Calculated properties

Formula, Space group, Method, Remark, B0 [GPa]
Yb4H4BrCl3, I4mm, r2SCAN, -, 29
Ga2Rh3S2, R-3m, PBEsol, -, 130
MnMoFe2, Immm, PBEsol, -, 253
CdNaRbTe2, Cccm, r2SCAN, -, 15
MnZrGe, I4/mmm, PET-OMat-S (machine-learned potential), -, 125
Zr5HfN6, P-62m, PET-OMat-S (machine-learned potential), -, 209
Au2Cu3, Immm, MACE-MPA-0 (machine-learned potential), -, 127
TaCo2Al5, I4/mmm, EAM (force field), doubtful: it relaxed to a cell whose proportions differ from the given one's by over 8%, 122